Formula & Symmetry & Case & Theory & Result \\
\hline
Hf5VPd4 & Cmmm & - & BLYP & theoretical band gap 0.00 eV \\
SnRhTiLi & #216 & - & DFT-HSE06 & theoretical smallest direct gap 2.099 eV \\
Zn3La2 & #164 & - & LDA (VWN) & density of states within about 0.2 eV of the Fermi level 0.798 states/eV per atom \\
CoCN2 & P63/mmc & -3% biaxial strain in the (0001) plane & DFT-PBEsol & theoretical band gap 0.00 eV \\